Computed values

Compound & Space group & Case & experiment & Theory & Result \\
\hline
SiNCl & Pca21 & - & - & PBE & average volume per atom 19.9 Å³ per atom \\
Eu2Ru3IrAs4 & C222 & - & - & r²SCAN & maximum magnetic moment on an individual atom 6.86 μB; μ_0M_s 0.85 T; absolute value of the spin polarization at E$_F$ 37 %; FM stabilisation energy against the most favourable competing order 10 meV per magnetic atom \\
actinium manganese oxide Ac$_2$MnO$_4$ & No. 139 & - & - & r2SCAN+rVV10 & calculated direct band gap 0.98 eV \\
AgMnF3 (silver manganese fluoride) & Pnma & - & - & r²SCAN & max. AM spin splitting 0.03 eV; average AM spin splitting 0.003 eV; altermagnetic (AM) stabilisation energy ΔE = min(E$_{non}$-AM) − min(E$_{AM}$) 12.6 meV per magnetic atom \\
potassium silver niobium sulfide K$_2$AgNbS$_4$ & No. 70 & - & - & r2SCAN+rVV10 & energy release (−ΔE) on reactive uptake of O$_2$ 5.17 eV per molecule; first-step O$_2$ uptake by mass 5.9 % \\
Pr2NiTiO6 & P21/c & - & - & r²SCAN & ρ 6.71 g cm⁻³; E$_{hull}$ (compound itself excluded from the hull) -32 meV per atom \\
strontium tin sulfide Sr$_2$SnS$_4$ & No. 40 & - & Sr2SnS4 (orthorhombic): density = 3.76 g/cm³ (X-ray density) & HSEsol & calculated direct band gap 3.62 eV; calculated E$_g$^SOC 3.58 eV; ρ 3.81 g cm⁻³; E$_{hull}$ (compound itself excluded from the hull) 8 meV per atom \\
Cs$_3$AsCl$_6$ & No. 167 & - & - & r²SCAN & average volume per atom 38.2 Å³ per atom \\
PbV$_3$O$_{10}$P & No. 14 & - & - & r2SCAN+U & formation energy from the elements -2.34 eV atom⁻¹ \\
nickel manganese chloride NiMn$_2$Cl$_6$ & No. 58 & - & - & r2SCAN+U & E$_{hull}$ (compound itself excluded from the hull) 36 meV per atom \\
lithium europium arsenide LiEuAs & No. 194 & - & - & r2SCAN+rVV10 & formation energy from the elements -1.21 eV atom⁻¹ \\
KCuMoS4 & I-4 & - & - & HSE06 & calculated direct band gap 2.45 eV \\
lithium palladium bromide Li$_6$PdBr$_8$ & No. 225 & - & - & r²SCAN & formation energy from the elements -1.46 eV atom⁻¹ \\
yttrium palladium silicide YPd$_2$Si$_2$ & No. 139 & - & - & r²SCAN & ρ 7.01 g cm⁻³; cohesive energy per atom 5.31 eV atom⁻¹; N(E$_F$) 0.42 per eV per atom \\
rosiaite (lead metaantimonate) & - & - & - & an optimally tuned hybrid (PBE-based, with a spin-orbit correction) & calculated energy difference ΔE$_g$ between the smallest direct and fundamental band gaps using the optimally tuned (OT) hybrid 0.41 eV \\
ErRh2Si & Pnma & - & - & PBE & ρ 10.06 g cm⁻³; E$_{hull}$ (compound itself excluded from the hull) 18 meV per atom; N(E$_F$) 0.38 per eV per atom \\
sodium rhodium gallium arsenide Na$_2$Rh$_2$GaAs & No. 99 & - & - & r²SCAN & magnetization M 0.00 μ_B/atom \\
lutetium manganese carbide LuMnC & No. 131 & - & - & PBE & formation energy from the elements -0.20 eV atom⁻¹ \\
NaMgCrF6 & C2 & - & - & r2SCAN+U & magnetization M 0.00 μ_B/atom \\
scandium iron silicide ScFe$_2$Si$_2$ & No. 57 & species: O2 SiO2 & - & r²SCAN & energy release (−ΔE) on reactive uptake of O$_2$ 10.55 eV per molecule; first-step O$_2$ uptake by mass 11.3 %; energy given off on taking up solid SiO2 1.78 eV per formula unit of SiO₂; first-step SiO$_2$ uptake by mass 21.2 % \\
KPtGe & P213 & - & - & r²SCAN & formation energy from the elements -0.47 eV atom⁻¹ \\
Ca2CoRu3B4 & P-4m2 & - & - & r²SCAN & magnetization M 0.00 μ_B/atom \\
radium bismuth tantalum oxide Ra$_2$BiTaO$_6$ & No. 123 & - & - & HSE06 & calculated direct band gap 2.44 eV; ρ 9.52 g cm⁻³ \\
strontium magnesium phosphide Sr$_2$MgP$_2$ & No. 14 & gap: HSE06, wavelength: 589, thickness: 500 & - & r2SCAN+rVV10 & calculated Kane energy at the minimum direct band gap 0.00 eV \\